Computed values

optB86b-vdW on r2SCAN geometries predicts that vacancy-assisted hafnium migration in orthorhombic titanium monosilicide in #62 (substituting for Ti, with an Ti vacancy partner, cell setting b < c < a) (remark: the same calculation in r2SCAN missed its lab check) has an activation energy of diffusion at a fixed vacancy concentration of 3.38 eV.